DFT results

AlN(10-10), with one NH2 on each top Al and one H on each top N, reaction NH2* + H2S → SH* + NH3 (surface group's replacement), 0.93 nm² cell; r2SCAN+rVV10 (remark: not checked against measurements); energy change on reactant adsorption (adsorbed minus separated): -0.37 eV; reaction energy from separated reactants to separated products: -0.18 eV; overall reaction energy at the most favourable site found (isolated reactants → isolated products): -0.36 eV; ΔE (separated reactants → adsorbed products, before desorption): -0.59 eV; desorption energy of the gas-phase product: 0.42 eV
Ge(100)-(2×1), with one H on each dimer atom, reaction Ge-H* + Hf(NMe2)4 → Ge-NMe2* + HfH(NMe2)3 (ligand's swap with surface hydrogen), 1.28 nm² cell; r2SCAN+rVV10 (remark: not checked against measurements); energy of adsorption before reaction, with negative values for bound states: -0.69 eV; reaction energy from separated reactants to separated products: 0.89 eV; reaction energy from separated reactants to separated products, best site found: 0.81 eV; reaction energy ΔE, separated reactants → adsorbed products (before desorption): 0.08 eV; desorption energy of the gaseous product: 0.82 eV
silanol-terminated SiO2(101) in the α-cristobalite structure, αOH = 4.9 OH/nm² (single silanols only), reaction Hf-O-H* + Ti(OMe)4 → Hf-O-Ti(OMe)3* + MeOH (next cycle's ligand exchange; following O-H* + HfCl4 → O-HfCl3* + HCl and then O-HfCl3* + H2O → O-HfCl2(OH)* + HCl and then O-HfCl2(OH)* + H2O → O-HfCl(OH)2* + HCl and then O-HfCl(OH)2* + H2O → O-Hf(OH)3* + HCl; the grafted Hf is bonded to one O and one OH of the surface), 1.63 nm² surface cell; rev-vdW-DF2//r2SCAN+rVV10 (remark: not checked against measurements); energy of adsorption before reaction, with negative values for bound states: -1.87 eV; reaction energy from separated reactants to separated products: -0.73 eV; reaction energy ΔE, separated reactants → adsorbed products (before desorption): -1.74 eV; desorption energy of the gaseous product: 1.00 eV
H-terminated 4H-SiC(11-20), reaction SiH2(g) + H* → SiH3* (insertion in a surface bond) at a surface Si atom, 1.07 nm² surface cell; HSE06-D3(BJ)//r2SCAN+rVV10 (remark: not checked against measurements; a structure isn't fully relaxed); energy of adsorption before reaction, with negative values for bound states: -1.16 eV; product energy referenced to the separated reactants: -2.73 eV
GaN(10-10) (clean surface), etch step CH3Cl(g) → CH3 (on 1 N) + Cl (on 1 Ga) (CH3Cl breaking its C-Cl bond), 0.99 nm² surface cell; rev-vdW-DF2//r2SCAN+rVV10 (remark: not checked against measurements); energy change on adsorption of the intact reactant (negative if bound): -0.74 eV; relative energy of the product (separated reactants = 0): -2.30 eV
Si(100)-(2×1), with one H on each dimer atom, etch step (*Si)2(*SiH)SiCl + HCl(g) → (*Si)(*SiH)SiCl2 + *SiH (HCl breaking the Si-Si back bond), 1.18 nm² cell; RPBE//r2SCAN+rVV10 (remark: not checked against measurements); energy of adsorption before the reaction step (negative if bound): 0.10 eV
Cl-covered Si(001)-2×1, reaction SiH2(g) + Cl* → SiH2Cl* (insertion in a surface bond) at a surface Ge atom next to Si, 2.36 nm² cell; ωB97M-V//r2SCAN+rVV10 (remark: not checked against measurements; a structure isn't fully relaxed); energy of adsorption before reaction, with negative values for bound states: -1.66 eV; product energy referenced to the separated reactants: -3.05 eV
hydroxylated m-HfO2(001) with 7.6 bridging OH groups per nm², reaction O-H* + SiMe3(NMe2) → O-SiMe3* + HNMe2 (first ligand exchange), 1.06 nm² surface cell; ωB97M-V//r2SCAN+rVV10 (remark: not checked against measurements); energy of adsorption before reaction, with negative values for bound states: -0.95 eV; reaction energy from separated reactants to separated products: -1.12 eV; reaction energy ΔE, separated reactants → adsorbed products (before desorption): -1.55 eV; desorption energy of the gaseous product: 0.43 eV
β-Si3N4(0001) with surface group densities of 6.0 nm⁻² for NH2 and 6.0 nm⁻² for NH, etch step (*N)2(*NH)Si(SH) + HF(g) → (*N)2SiF(SH) + *NH2 (HF breaking the Si-N back bond (to *NH)), 1.50 nm² surface cell; r2SCAN+rVV10 (remark: not checked against measurements); energy change on adsorption of the intact reactant (negative if bound): -0.74 eV; relative energy of the product (separated reactants = 0): 1.31 eV
pristine mixed-dimer-terminated GaP(001)-2×4, reaction Zn(CH3)2(g) → ZnCH3* + CH3* (dissociative adsorption; ZnCH3 goes to the P atom and CH3 to the Ga atom) at the two atoms of one dimer (bare Ga and bare P), 2.36 nm² surface cell; HSE06-D3(BJ)//r2SCAN+rVV10 (remark: not checked against measurements); energy of adsorption before reaction, with negative values for bound states: -0.67 eV; product energy referenced to the separated reactants: -1.55 eV
hydroxyl-terminated β-Ga2O3(010), 5.8 terminal OH and 5.8 bridging OH per nm², reaction O-GaMe2* + O3 → O-GaMe(OOOMe)* (oxidant's insertion; following O-H* + GaMe3 → O-GaMe2* + CH4; the grafted Ga is bonded to one O and one OH of the surface), 1.37 nm² surface cell; HSE06-D3(BJ)//r2SCAN+rVV10 (remark: not checked against measurements; an electron probably moves on adsorption; the surface has already gained unpaired spins); energy of adsorption before reaction, with negative values for bound states: -0.33 eV
hydroxylated anatase TiO2(001), with 4.7 terminal OH per nm², reaction O-H* + MoO2Cl2 → O-MoO2Cl* + HCl (first ligand exchange), 1.28 nm² cell; HSE06-D3(BJ)//r2SCAN+rVV10 (remark: not checked against measurements; a more strongly bound state lies off this path); energy of adsorption before reaction, with negative values for bound states: -1.08 eV